crystal; system; method; remark; proportion of the additional electron's orbital in the relaxed negative ion not described by the free atoms' occupied shells [%]; √⟨r²⟩ of the excess-electron orbital at the anion's equilibrium structure [angstrom]
gaseous SnMe3(OMe); name: methoxotrimethyltin; ωB97M-V//ωB97X-D3(BJ); the ion is at best metastable; 6; 2.2